DFT results

crystal; symmetry; system; method; remark; result
Hg2Yb; -; slab cut parallel to the (11-20) plane, about 10 Å thick, with Au for the outermost Hg; TASK; doubtful; electronic DOS in a window of about ±0.2 eV centered on the Fermi energy 0.352 states/eV per atom
HgMgS2; R-3m; -; DFT-HSE06; -; V/N 24 Å³ per atom